Simulation summary

With r²SCAN+SOC, we obtain for the neutral Xe interstitial in lanthanum osmium boride LaOs<sub>2</sub>B<sub>2</sub> (Fddd, orthorhombic) (30-atom supercell) an electronic density of states near the Fermi level (within about 0.4 eV) of 0.322 states/eV per atom.
Calculations on neutral vanadium on the Ti site (6-fold site) in titanium vanadium carbide Ti<sub>3</sub>VC<sub>2</sub> (P6<sub>3</sub>/mmc, hexagonal) (48-atom supercell) with hybrid DFT (HSE06) (remark: doubtful: the cells may differ in a second way, such as a distortion that only some of them made, so their differences needn't come from the stated change) yield an electronic density of states near the Fermi level (within about 0.4 eV) of 0.428 states/eV per atom.